Computed values

Crystal & Case & Method & Remark & Work function [eV] & lab value \\
\hline
CsPtF6 & (11-20) film, about 8 Å thick (on the ordered crystal's own axes), with Br for the outermost F & r²SCAN & - & 6.54 & - \\
(11$\bar{2}$0)-oriented hcp gold surface & film thickness 8.6 Å & mBEEF & doubtful: the k-mesh, or the interpolation on it, may be too coarse & 5.15 & Au (phase not stated): work function = 5.1 eV (typical value, very clean surface) \\